First-principles data

Compound & Space group & Functional & Phonon cutoff energy [meV] \\
\hline
Nb$_3$AsTe$_3$ & P6$_3$/m & PBEsol+SOC & 34 \\